DFT results

DFT-r2SCAN predicts that orthorhombic Pt₆Pd₂Si [No. 71] (ε_[010] = -0.5%, uniaxial) has an a of 3.917 Å, a length of lattice vector b of 8.198 Å, a lattice parameter c of 8.331 Å, a theoretical density of 17.52 g cm⁻³, an average nearest-neighbor distance of 2.690 Å and a minimum first-shell coordination distance d_min of Si of 2.691 Å.

HSE06+D3(BJ) predicts that orthorhombic PbH₃BrClF [No. 62] (P = 4 GPa) has a calculated smallest direct gap of 3.554 eV and a hole effective mass (harmonic mean over directions) of 0.882 mₑ.

MACE-MPA-0 (machine-learned potential) gives tetragonal Pd₄Mo [No. 87] an average volume per atom of 15 Å^3/atom.

DFT-r2SCAN predicts that tetragonal Ga₂Ir₂Fe₂TiZr [No. 82] has an electronic density of states near the Fermi level (within about 0.4 eV) of 0.441 states/eV per atom and a ΔE relative to the P4̄m2 ordered structure (100% unlike pairs) of 126.8 meV atom⁻¹.